Task: estimate the r2SCAN meta-GGA result for In2Pd4MgSc (space group R-3m, rhombohedral).
Answer: elastic constant C11 197 GPa, elastic constant C12 95.9 GPa, elastic constant C13 81.8 GPa, elastic constant C33 218 GPa, elastic constant C44 33.6 GPa and elastic constant C14 -19.2 GPa

Task: estimate the r2SCAN meta-GGA result for HfPdSn (space group P63mc).
Answer: Sn 5p orbital occupancy per atom 3.1 and occupied Sn 5p band centre relative to EF -3.37 eV

Task: estimate the r2SCAN+rVV10 result for AgKTe (space group P63/mmc, hexagonal).
Answer: EFG Vzz (Te) -22.6 ×10²¹ V/m² and EFG asymmetry parameter η at the Te site 0.00

Q: What does r2SCAN meta-GGA give for ZnNi2Sc2 (space group P4/mbm, tetragonal)?
A: The intraband plasma frequency is 4.06 eV, the √⟨v_F²⟩ is 3.59 ×10⁵ m/s, the ρλ is 12.0 ×10⁻¹⁶ Ω m², the minimum plasma frequency is 3.69 eV, the largest principal value of ωp is 4.23 eV and the ρλ product along the best axis is 11.9 ×10⁻¹⁶ Ω m².

Task: estimate the r2SCAN meta-GGA result for InAgSrBa (space group Amm2, orthorhombic).
Answer: volume 36.9 Å3/atom

Q: What does r2SCAN meta-GGA give for SnTiZr2 (space group P4/mmm, tetragonal)?
A: The absolute value of the spin moment μS at the Ti site (SOC included) is 1.44 μ_B.

Task: estimate the r2SCAN meta-GGA result for Bi2BaO5 (space group Cmcm, orthorhombic).
Answer: lightness (L*) 53, a* value 15, colour coordinate b* 9 and CIELAB chroma 18

Task: estimate the r2SCAN + SOC result for RbSr2BiO5 (space group Immm).
Answer: electronic band gap at the r2SCAN+SOC level 1.85 eV

Q: What does HSE06 hybrid DFT give for VRbBr3 (space group P-3c1, trigonal)?
A: The computed band gap is 4.11 eV.

Task: estimate the r2SCAN+U result for Mn5Ba6O16 (space group Cmce, orthorhombic).
Answer: B0 100 GPa

Task: estimate the r2SCAN+U result for CaTi3O13P3 (space group P21/m, monoclinic).
Answer: K/G 2.43, longitudinal speed of sound 6.52 km/s, transverse sound velocity 3.36 km/s, Debye velocity 3.76 km/s, θD 484 K and κ_min 1.4 W/mK

Task: estimate the r2SCAN+rVV10 result for TlK2As (space group P21/m, monoclinic).
Answer: electron effective mass mn* (density of states) 0.61 m_0, effective DOS Nc (T = 300 K) 1.2e+19 per cm³, energy of the next conduction band above the lowest one 0.48 eV, effective hole mass 0.95 m_0, effective hole mass for density of states calculations 3.3 m_0 and VB effective density of states at 300 K 1.5e+20 per cm³